Calculated properties

We ran HSE on Tl4Se5Te (I4/m) (at 0.5 GPa) and found that its density of states within about 0.2 eV of the Fermi energy is 0.380 states/eV per atom.

When Cu7Fe intermetallic (Fm-3m) is calculated with MACE-MPA-0 (machine-learned potential) (remark: not the ground state), the polycrystalline longitudinal elastic wave velocity vl is 4.744 km/s, the transverse elastic wave velocity in the polycrystal is 2.298 km/s and the Debye temperature from elastic wave velocities is 334.7 K.

Experiment gives unstrained K3Li2Nb5O15 (P4bm) a band gap of 3.2 eV (298 K). We ran HSE on tetragonal tungsten bronze K3Li2Nb5O15 (P4/mbm) ((110) biaxial strain, ε = +1.5%) and found that its calculated smallest direct gap is 3.508 eV, its directionally averaged hole effective mass (harmonic mean) is 1.861 mₑ, its strain energy per atom is 6.876 meV atom⁻¹ and its mean in-plane normal stress in the tension-positive convention is 5.675 GPa.

When CsCuAs (cesium copper arsenide) (C2/m) ((100) biaxial strain, ε = -1.5%) is calculated with HSE12s, the calculated energy band gap is 0.00 eV.